Computed values

Si substituting for Ni at the Σ5 (310)[001] symmetric tilt grain boundary in fluorite NiSi2, one antisite atom per 0.92 nm² by r²SCAN (remark: not checked against measurements) => solute binding energy at the most stable site relative to a substitutional site in bulk NiSi2, negative if bound -1.60 eV